Calculations on BaPtAs (I41md) with r2SCAN+rVV10 yield a colour CIELAB (L*) of 71, a colour CIELAB (a*) of -2, a colour CIELAB (b*) of 12 and a colour CIELAB (C*) of 12.

With r2SCAN, we obtain for CuZn2Al (Pmmn) a colour CIELAB (L*) of 88, a colour CIELAB (a*) of 0.00, a colour CIELAB (b*) of -4 and a colour CIELAB (C*) of 4.

With r2SCAN, we obtain for LaNi2GaSb (P4/nmm) a colour CIELAB (L*) of 71, a colour CIELAB (a*) of 3, a colour CIELAB (b*) of 1 and a colour CIELAB (C*) of 4.

Calculations on magnesium hafnium zirconium nitride (MgHf2Zr3N6) (No. 12) with r2SCAN yield a colour CIELAB (L*) of 87, a colour CIELAB (a*) of -8, a colour CIELAB (b*) of 43 and a colour CIELAB (C*) of 44.

Calculations on V2Ru5Rh intermetallic (No. 139) with r2SCAN yield a colour CIELAB (L*) of 87, a colour CIELAB (a*) of -1, a colour CIELAB (b*) of -2 and a colour CIELAB (C*) of 2.

Calculations on actinium ruthenium boride (AcRu2B2) (No. 70) with r2SCAN yield a colour CIELAB (L*) of 76, a colour CIELAB (a*) of -2, a colour CIELAB (b*) of 1 and a colour CIELAB (C*) of 2.

Calculations on CuAgZn4 intermetallic (No. 123) with r2SCAN yield a colour CIELAB (L*) of 84, a colour CIELAB (a*) of -1, a colour CIELAB (b*) of -1 and a colour CIELAB (C*) of 2.

With r2SCAN, we obtain for Ru2NbSn intermetallic (No. 139) a colour CIELAB (L*) of 80, a colour CIELAB (a*) of -1, a colour CIELAB (b*) of -4 and a colour CIELAB (C*) of 4.

Calculations on Sb8Te9 (No. 166) with r2SCAN+rVV10 yield a colour CIELAB (L*) of 88, a colour CIELAB (a*) of 1, a colour CIELAB (b*) of -3 and a colour CIELAB (C*) of 3.

With r2SCAN, we obtain for LaSc2S4 (Cmcm) a colour CIELAB (L*) of 48, a colour CIELAB (a*) of -3, a colour CIELAB (b*) of -11 and a colour CIELAB (C*) of 11.

Calculations on strontium gallium silicide (Sr2Ga3Si2) (No. 12) with r2SCAN yield a colour CIELAB (L*) of 76, a colour CIELAB (a*) of 0.00, a colour CIELAB (b*) of -4 and a colour CIELAB (C*) of 4.

Calculations on YRuIrGa2 intermetallic (No. 119) with r2SCAN yield a colour CIELAB (L*) of 76, a colour CIELAB (a*) of 0.00, a colour CIELAB (b*) of 6 and a colour CIELAB (C*) of 6.